magnesium dicarbide (MgC2) (space group P42/mnm), Ta_Mg defect, 1 in 16 by DFT-PBEsol (remark: doubtful: the result may have an error that comes from the set-up or the analysis) -> max. atomic spin moment ms 0.340 μ_B